[a dielectric-dependent hybrid+SOC] CaTiO3/LaLu0.25Al0.75O3 interface (substrate: SrTiO3(001)): calculated band gap Eg of CaTiO3 = 3.834 eV, calculated band gap Eg of LaLu0.25Al0.75O3 = 6.045 eV